DFT results

C16H28O2S2Si4 (P-1, No. 2) | r²SCAN+SOC | r2SCAN gap with the coupling: 4.03 eV
Y5Cu (C2/m, No. 12) | DFT-r2SCAN | nearest neighbours (Y–Cu): 2.92 Å | nearest neighbours (Y–Y): 3.42 Å
VNiSi (P21/m, No. 11) | DFT-r2SCAN | formation energy: -0.60 eV/atom
Sc2Se2S (Immm) | DFT-r2SCAN | electrons per atom (filled shells, Sc 3d): 1.6 | electrons per atom (filled shells, Se 4p): 4.7 | band centre from the valence band top (filled shells, Se 4p): -2.40 eV | electrons per atom (filled shells, S 3p): 4.9 | band centre from the valence band top (filled shells, S 3p): -2.85 eV
Li3Ca2RuO6 (C2/m, No. 12) | r²SCAN shifted to the HSE06 gap | onset of direct absorption at 1 per μm: 3.11 eV | theoretical onset above band gap: 0.07 eV | onset of direct absorption at 10 per μm: 3.29 eV | direct absorption at 589 nm: 0.00 per μm | efficiency of an ideal solar cell 0.5 μm thick by direct absorption: 2.6 %
ScPdCuIn (F-43m) | DFT-r2SCAN | mean Bader charge (Sc): 1.58 e | mean Bader charge (Pd): -1.15 e | mean Bader charge (Cu): -0.52 e | mean Bader charge (In): 0.09 e
Mg2Rh3Ga (P-3m1, No. 164) | DFT-r2SCAN | electrons per atom (filled shells, Rh 4d): 8.7 | band centre from the Fermi level (filled shells, Rh 4d): -2.03 eV | electrons per atom (filled shells, Ga 4s): 1.2 | band centre from the Fermi level (filled shells, Ga 4s): -6.97 eV | electrons per atom (filled shells, Ga 4p): 2.4 | band centre from the Fermi level (filled shells, Ga 4p): -3.36 eV
KBaLaBr6 (P-31c, No. 163) | r²SCAN+SOC | valence spin splitting: 0.00 meV | valence spin splitting coefficient α: 0.00 eV Å | conduction spin splitting: 0.00 meV | conduction spin splitting coefficient α: 0.00 eV Å